At the DFT-PBEsol level, a substitutional Be impurity at the Ni site in rhombohedral Ni3C (on 1 of 24 sublattice sites) shows a substitution energy E_sub of 0.2 eV. According to DFT-PBEsol, the (100) PtNi2Cu5 surface (I4/mmm) (3.6 Å thick) has a DOS near EF (about ±0.2 eV) of 1.242 states/eV per atom, a spin polarization ratio near the Fermi energy of -56.79 % and a largest local magnetic moment (spin contribution) of 0.503 μB. At the DFT-PBEsol level, the (010) surface of Sr4Ag (Fdd2) (3.8 Å film) shows a mean nearest-neighbour (NN) spacing of 3.035 angstrom, a geometric slab thickness excluding atomic radii of 2.123 angstrom and a shortest nearest-neighbor distance of 3.034 angstrom. At the r²SCAN+D3(BJ) level, a 2D form of La2PbI2 (P-3m1) (number of layers: 3) shows a CBM effective mass of 0.30 m_e. According to PET-OMat-S (machine-learned potential), the (100) Pd3Ni7 surface (C2/m) (12.7 Å thick) has a surface formation energy of 2.0 J/m2. At the DFT-r2SCAN level, a substitutional Al impurity at the Ge site in V7Ge (Pm-3) (on 1 of 4 sublattice sites) shows a unit cell dimension a of 4.745 angstrom, a mean dopant–neighbour distance over the 12 closest atoms of 2.678 angstrom and a per-atom volume change ΔV/V0 of 0.333 %. According to DFT-PBEsol, KYSiSe3S (P21) has an E_f of -1.3 eV per atom. According to DFT-r2SCAN, a substitutional Sb impurity at the Sn site (next to 2 Ge and 2 Sn) in ordered Sn0.4Ge0.6 (C2) (on 1 of 12 sublattice sites) has a DOS near EF (about ±0.4 eV) of 0.177 states/eV per atom. According to DFT-r2SCAN, the (110) surface of Y2ScZn (P4mm) (9.7 Å film) has a surface formation energy of 1.1 J/m2. According to rev-vdW-DF2, a neutral Sb vacancy (next to 1 B and 3 Ga) in GaBSb2 (R3m) (28-atom cell) has a DOS near EF (about ±0.4 eV) of 0.201 states/eV per atom. At the DFT (LDA) level, NpPd2Ge2 (I4/mmm) shows a computed E_gap of 0.0 eV. At the DFT-PBEsol level, VMoCu10 (C2/m) shows a DOS near EF (about ±0.4 eV) of 0.784 states/eV per atom, a spin polarization ratio near the Fermi energy of 14.17 % and a largest local magnetic moment (spin contribution) of 1.737 μB. According to DFT (LDA), the (11-20) KBiSSe surface (R3m) (8.3 Å thick) (remark: doubtful: it includes the strain energy of another functional's geometry) has a surface formation energy of 0.5 J/m2. According to GW (G0W0 from PBEsol), a substitutional Ga impurity at the Al site in AlN (P42/mnm) (on 1 of 32 sublattice sites) has a computed largest Eg near the Fermi energy of 5.224 eV and a computed HOMO-LUMO energy gap ΔEHL of 5.224 eV. In experiments on undoped AlN (hexagonal, P63mc), the band gap is 6.0 eV. At the DFT-HSE06 level, Cu substituting for Mg in K2Mg2AsBi (P4mm) (1 in 8) (remark: doubtful: it includes the strain energy of another functional's geometry) shows a substitution energy E_sub of 1.7 eV. At the DFT-r2SCAN level, a substitutional As impurity at the Si site (next to 6 Si) in ordered Ge0.125Si0.875 (R-3m) (on 1 of 28 sublattice sites) shows a unit cell dimension a of 4.900 angstrom, a c-axis length of 25.04 angstrom, a mean dopant–neighbour distance over the 6 closest atoms of 2.542 angstrom and a per-atom volume change ΔV/V0 of 0.637 %.